First-principles data

[HSE06] Ga2O3 [#167], constrained to the Sc2O3 lattice: calculated smallest direct gap = 2.474 eV; vs observed: unstrained Ga2O3 (β, C2/m): smallest direct gap = 4.9 eV (ARPES)
[r2SCAN] ordered Sn0.625Ge0.375O [#44]: calculated smallest direct gap = 0.700 eV